| Crystal | Space group | Case | Method | Remark | Result |
|---|---|---|---|---|---|
| α-AlF3(01-12) with one extra AlF3 formula unit | - | ligand transfer F* + SiI(CH3)3 → I* + SiF(CH3)3, which hands I to the added Al atom (originally bonded to 5 F), lateral cell area of 1.92 nm² | transition-state theory on rev-vdW-DF2//r2SCAN+rVV10 | r2SCAN+rVV10 missed its lab check on barriers; a higher saddle may lie on the way; a lower path may exist; the barrier may be largely the molecule's release from another site | log10(k/s⁻¹) from the adsorbed state at 150 °C -6.8; log10(k/s⁻¹) from the adsorbed state at 250 °C -2.9; log10(k/s⁻¹) from the adsorbed state at 350 °C -0.3 |
| V_C near the nitrided SiO2/4H-SiC interface on the polar faces | - | 5.8 Å into the 4H-SiC from interface 2, the C face, (000-1), of 4H-SiC against nitrided SiO2, at a site bonded to 4 Si | r2SCAN | one site in one model; the same calculation in HSE06 missed its lab check | U_eff (q = +1) 0.25 eV; U_eff (q = 0) 0.94 eV; U_eff (q = -1) 0.04 eV |
| bare Mo(110) slab | - | C atom (in C6H6N; bonded to H and 2 C, and to Mo of the surface; C-C 1.43 to 1.46 Å, C-surface Mo 2.25 Å; one of 2 alike) of the adsorbed product of the step aniline → NHPh* + H* (aniline dissociates at a bond to H), surface coverage 0.89 nm⁻² | PBEsol ΔSCF on r2SCAN+rVV10 geometries | not checked against measurements; the product may have lower forms | core-level C 1s binding-energy shift (relative to C bonded to H and 2 C in gaseous aniline, C-C 1.39 to 1.40 Å, after adding the adsorbate-free surface's work function) -1.16 eV |
| fluorinated wurtzite ZnO(10-10) with 11.9 F per nm² | - | surface Zn atom (bonded to O and 2 F, and to O of the adsorbate; 0.9 Å below the adsorbate-free surface's top heavy atom; one of 2 alike) beside reacted acetylacetone (enol) (split into C5H7O2 (on Zn) and H (on O)), surface coverage 0.75 nm⁻² | r2SCAN ΔSCF on r2SCAN+rVV10 geometries | its lab check passed, but had no case like this; the surface is metastable, as it has a lower form; its calibration, in a metal, may not carry over; other products may be lower | Zn 2p3/2 binding energy (referenced to the vacuum level of the adsorbate-free surface, calibrated to one measured line) 1027.88 eV |
| In-Ga-Zn oxide (amorphous, 2:3:1 metal atomic ratio) | - | O atom (bonded to 1 In, 1 Ga and 1 Zn; 2.85 Å from the defect) at an O vacancy holding two H (charge +2; as one H on metal and a hydroxyl; the missing O was bonded to 2 In and 1 Ga; nearest metals Ga at 1.8 Å, In at 2.1 Å, In at 2.5 Å, Ga at 2.9 Å and Zn at 3.1 Å) | LAK on r2SCAN geometries | such values missed their lab check; a learned potential made the glass | ¹⁷O quadrupole coupling C_Q (eQV_zz/h) 5.57 MHz |
| a-In-Zn-O (cation ratio In:Zn = 2:1) | - | Zn atom (bonded to 4 O; 3.90 Å from the defect) at two interstitial H from a split H2 (charge 0; as one H on metal and a hydroxyl; the metals nearest to either H are Zn at 1.8 Å, In at 2.0 Å, Zn at 2.5 Å, In at 2.6 Å and In at 2.6 Å) | HSE06 on r2SCAN geometries | such values missed their lab check; a learned potential made the glass | ⁶⁷Zn C_Q -19.2 MHz |
| ZB ZnS(110) with H2S at one per top Zn site, one in three dissociated to SH and H | - | etch step *Zn + *SH + HCl(g) → *Zn-Cl + H2S(g) (HCl turning SH into H2S), lateral cell area of 1.22 nm² | ωB97M-V//r2SCAN+rVV10 | not checked against measurements; includes a rearrangement after desorption; the product is barely a minimum; the reference surface relaxed to a lower form | desorption energy of the volatile product -0.52 eV |
| reaction of WOF4 with HBr to form WOBrF3 and HF in the gas phase | - | - | transition-state theory with Eckart tunneling on ωB97M-V//ωB97X-D3(BJ) | this method missed its lab check on rates | log10 P_rxn (per collision, T = 100 °C, high-pressure limit) -10.7; log10 P_rxn (per collision, T = 200 °C, high-pressure limit) -9.3; log10 P_rxn (per collision, T = 300 °C, high-pressure limit) -8.3; log10 P_rxn (per collision, T = 400 °C, high-pressure limit) -7.6 |
| HfSiO4 | I41/amd | P on Si's site next to a vacancy of Si, charge 0, C1 symmetry | RPBE at r2SCAN's lattice | - | average distance between the defect P atom and 4 neighboring O atoms 1.549 Å; d(O–O) at the defect 1.335 Å |
| the aqueous cleavage of the Ge-Si bond of Ge(SiH3)2(OH)-SiH3 (a cluster model of SiGe) by HF with H3O⁺ | - | 3 further explicit waters, etchant at 1 mol/L, its parts already together, direct path with no adduct | PBE0-D3(BJ)/SMD//B3LYP-D4 | this method missed its lab check | ΔGRC relative to isolated reactants (T = 25 °C) 5.7 kJ/mol; Gibbs free energy of the transition state (Ge–F formation, Ge–Si cleavage, 2 H transfers) relative to the separated reactants at 25 °C 163.5 kJ/mol; free energy of the product complex with respect to the isolated reactants at 25 °C 5.6 kJ/mol |
| adsorbate-free Co(0001) surface | - | ordered monolayer of the carboxylic acid C12H24O3 (R-COOH → RCOO* + ½ H2, R = 11-hydroxyundecyl), packing density 5.44 molecules/nm², 2 per supercell | optB88-vdW on rev-vdW-DF2 geometries | not checked against measurements | ΔE_rxn per molecule (vs uncoated surface + gas, negative if favourable) -2.55 eV |
| the gas-phase protolysis MoO2Br2 + CH3SH → MoO2(CH3S)Br + HBr | - | - | PBE0-D3(BJ)//ωB97X-D3(BJ) | the same calculation in ωB97M-V missed its lab check on activation energies | activation enthalpy at 298 K relative to the separated reactants on the singlet surface 43.9 kJ/mol |